{"formula": "Na2 S1", "sg": "P3m1", "xc": "HSE06", "theoretical band gap [eV]": 3.3}
{"formula": "O3 Sr1 Zr1", "sg": "R-3", "expt.": "O3 Sr1 Zr1 (Pnma): density = 5.45 g/cm³", "xc": "r2SCAN", "density [g/cm³]": 5.03, "cohesive energy [eV/atom]": 6.72}
{"formula": "C3 La2 Ni5", "sg": "P4/mbm", "xc": "r2SCAN", "energy of formation [eV/atom]": -0.3}
{"formula": "Al3 Pt2 Ru1", "sg": "P-3m1", "xc": "the learned potential PET-MAD, at its own relaxed structure and not DFT's", "volume by a learned potential [Å³ per atom]": 13.98, "formation energy by a learned potential [eV per atom]": -0.980, "energy above rivals by a learned potential [meV per atom]": 35}
{"formula": "Bi2 O3", "sg": "P-3m1", "expt.": "Bi2 O3 (P21/c): cohesive energy = 1735.6 kJ/mol (298 K, standard enthalpy of atomisation); Bi2 O3 (α (bismite), P21/c): density = 9.371 g/cm³ (298 K, X-ray density)", "xc": "PBE", "density [g/cm³]": 9.79, "energy above competing phases [meV/atom]": 82, "cohesive energy [eV/atom]": 4.00}
{"formula": "RbCuZnS2", "sg": "I-4m2", "xc": "HSEsol", "net moment [μB/atom]": 0.0}
{"formula": "Bi2 Ir1 Zr4", "sg": "I4/mcm", "xc": "r2SCAN", "net moment [μB/atom]": 0.0}
{"formula": "Ni1 Ti3", "sg": "Pm-3n", "xc": "PBE", "volume [Å³/atom]": 15}